First-principles data

In3Ga2As2Sb3 [Cm] / PBEsol / formation energy: -0.11 eV per atom